[rSCAN] B1 ZrN: density of states within about 0.2 eV of the Fermi level = 0.313 states/eV per atom, mean Fermi velocity = 10.75 10⁵ m/s
[MACE-MPA-0 (machine-learned potential)] TiRuWN3 in Pm: shear modulus (Hill average) = 76.61 GPa, Young's modulus (Hill average) = 205.3 GPa, Poisson's ratio (Hill average) = 0.340, longitudinal speed of sound in a polycrystal = 5.552 km/s, transverse speed of sound in a polycrystal = 2.734 km/s, elastic Debye temperature = 422.5 K
[rSCAN] In₂GaTe₃, 2D slab: ionization potential = 5.65 eV
[LDA] ordered Ga₂S₁.₅Te₁.₅ in Immm, external pressure of 2 GPa: density of states within about 0.2 eV of the Fermi level = 0.380 states/eV per atom
[PET-OMat-S (machine-learned potential)] ordered CsGe₀.₅Sn₀.₅I₃ in P4/m (remark: without LO-TO splitting): top optical phonon = 110 cm⁻¹
[r²SCAN] rutile NiF₂ in P4₂/mnm, biaxial ε_∥ = -0.8%, (001) plane: strain normal to the (001) plane = 0.698 %
[PET-OMAD-S (machine-learned potential)] Ta₅NbN₆ in P6̄: elastic constant C44 = 200.9 GPa, Poisson's ratio (Hill average) = 0.247, longitudinal speed of sound in a polycrystal = 6.285 km/s, transverse speed of sound in a polycrystal = 3.641 km/s, elastic Debye temperature = 536.8 K
[r2SCAN+rVV10] ordered SnS₀.₂₅Se₀.₂₅Te₀.₅ in Pm: hole mass (harmonic mean over directions) = 0.370 m_e
[PBEsol] MgCaAl₄O₈ in F4̄3m: mean electron mass = 0.36 electron masses
[SevenNet-l3i5 (machine-learned potential)] ordered Cd₂Ge₀.₅Si₀.₅O₄ in P3m1: bulk modulus = 94 GPa
[SevenNet-0+D3(BJ) (machine-learned potential)] Mo2Se3Te in P3m1, -2.4% biaxial strain in the (0001) plane: volume = 20.6 Å³ per atom
[PBEsol+SOC] GeBiSbTe₄ in I4̄m2 (remark: doubtful: it includes the strain energy of another functional's geometry): energy of formation = -0.01 eV per atom
[PBE] GdYP₂ in R3̄m: density = 5.525 g/cm³, mean distance to the nearest neighbour = 2.846 Å, lattice constant a = 4.031 Å, lattice constant c = 19.75 Å, mean distance from the P site to its 6 nearest neighbours = 2.850 Å
[r²SCAN] perovskite Ti₃AlN, biaxial ε_∥ = -0.75%, (001) plane: energy relative to the unstrained cell = -0.089 meV/atom, mean in-plane stress, positive in tension = 1.160 GPa
[LDA] 1T-PtSe2 in P-3m1: density of states within about 0.2 eV of the Fermi level = 0.257 states/eV per atom, mean Fermi velocity = 4.734 10⁵ m/s
[PBE] CaPbHf₂O₆ in P4mm (remark: doubtful: it includes the strain energy of another functional's geometry): energy relative to the P4/mmm structure = -32.36 meV/atom
[r²SCAN] Ta₃VO₈ in P2/m, biaxial ε_∥ = +2%, (001) plane (remark: doubtful: the cell isn't fully relaxed): volume = 11.8 Å³ per atom
[SCAN] Bi₃N₅ in Imm2: density of states within about 0.2 eV of the Fermi level = 0.334 states/eV per atom
[LDA] HfV₂W₃ in Cmmm: volume = 15.1 Å³ per atom
[SevenNet-l3i5 (machine-learned potential)] ordered Sr₀.₅Ca₀.₅ZrO₃ in Imm2: shear modulus (Hill average) = 71.93 GPa, Young's modulus (Hill average) = 186.1 GPa, Poisson's ratio (Hill average) = 0.294, longitudinal speed of sound in a polycrystal = 7.139 km/s, transverse speed of sound in a polycrystal = 3.859 km/s, elastic Debye temperature = 532.5 K
[SCAN] LuMn₄Al₈ in I4/mmm: calculated band gap = 0.00 eV
[PBE] K₂CoTiO₄ in Pmm2 (remark: doubtful): density of states within about 0.2 eV of the Fermi level = 0.213 states/eV per atom, spin polarisation near the Fermi level = -9.00 %, largest spin moment on one atom = 0.279 μB
[PBE] InGaAlP3 in P3m1: elastic constant C13 = 36.13 GPa, elastic constant C33 = 148.4 GPa, elastic constant C44 = 36.67 GPa, Poisson's ratio (Hill average) = 0.257, Vickers hardness (empirical estimate) = 6.271 GPa, longitudinal speed of sound in a polycrystal = 5.838 km/s
[SevenNet-l3i5 (machine-learned potential)] ZrWC₂ in P6̄m2, (0001)-plane biaxial strain: +2.4%, cell clamped out of plane: energy relative to the unstrained cell = 25.44 meV/atom, mean in-plane stress, positive in tension = 13.36 GPa
[PET-OMat-S (machine-learned potential)] wurtzite CdSe, uniaxially strained by +2% along [0001], zero transverse strain: energy relative to the unstrained cell = 2.707 meV/atom, uniaxial stress, positive in tension = 1.424 GPa
[PBE] LiBiO₃ in R3̄: lowest optical phonon at the zone centre (negative if imaginary) = 82.44 cm⁻¹
[MACE-MPA-0 (machine-learned potential)] Ca₄ZnO₅ in I4/m (remark: without LO-TO splitting): top optical phonon = 420 cm⁻¹
[r²SCAN] ordered In₀.₅Ga₀.₅P₀.₅Sb₀.₅ in Pmm2, biaxial ε_∥ = -2.4%, (100) plane: volume = 26.3 Å³ per atom
[PET-MAD-S 1.6 (machine-learned potential)] SnGe₅Se₆ in Pm: lowest optical phonon at the zone centre (negative if imaginary) = 45.42 cm⁻¹
[BLYP] Na₄RuPtSb₄ in C2/m, +2.25% strain applied along the [010] axis: volume = 28.0 Å³ per atom
[r²SCAN] HfZrTiSe₆, 2D slab, biaxially strained in plane by +2.4%: electron affinity = 5.39 eV
[PET-OMat-S (machine-learned potential)] TiCoAg₂Al₂ in Amm2 (remark: doubtful: it relaxed to a cell whose proportions differ from the given one's by over 8%): volume = 15.3 Å³ per atom